First-principles data

Cu2ZnSnSeTe3 (space group #8) by HSE06 => atomic volume 27.5 A^3/atom
CoRh (space group #38), at the lattice parameters of FeCo by r2SCAN (remark: doubtful: it relaxed to a cell whose proportions differ from the given one's by over 8%) => min. optical phonon freq. at Γ (imag. as negative) 152.9 cm-1
Ti2TaMoNb2C6 (space group #5), (001) in-plane biaxial strain of -1.5% by r2SCAN (remark: without LO-TO splitting) => highest phonon wavenumber at q = 0 (without LO–TO splitting) 728 cm-1
In3GaP3As (space group #38), (001) in-plane biaxial strain of +2% by GW (G₀W₀@r2SCAN) => calculated direct band gap 1.028 eV
Hf4RhIn (space group P4/mmm), +2.4% biaxial strain in the (001) plane by PBEsol (remark: doubtful) => E(ε) − E(0) 7.322 meV per atom
ordered Hg0.6Zn0.4Te (space group #119) by LDA => GH 18.02 GPa, Young's modulus (Voigt–Reuss–Hill average) 48.20 GPa, elastic stiffness coefficient c11 77.83 GPa, elastic stiffness coefficient c12 28.30 GPa, elastic stiffness coefficient c13 41.94 GPa, elastic stiffness coefficient c33 63.82 GPa
HfTa2Al4 (space group #139) by r2SCAN => atomic volume 17.2 A^3/atom
Hf3SnO8 (space group Immm) by optB88-vdW => atomic volume 12.6 A^3/atom
SrCdH2O2F2 (space group Pm) by r2SCAN (remark: doubtful) => directional harmonic mean hole mass ⟨1/mh*⟩⁻¹ 2.873 m0
TaPd2Ni (space group #123) by HSE06 => net magnetic moment μ 0.27 μ_B/atom
CsAuSe3 (space group #15) by PBEsol (remark: doubtful) => static dielectric constant ε0 12.1
Ti4Mg3 (space group #191) by PBEsol => elastic stiffness coefficient c33 142.6 GPa, elastic stiffness coefficient c44 19.52 GPa, polycrystalline Poisson's ratio ν (Hill average) 0.341, polycrystalline longitudinal elastic wave velocity vl 5.818 km s⁻¹, isotropic aggregate VS 2.855 km s⁻¹, elastic Debye temperature θD 362.2 K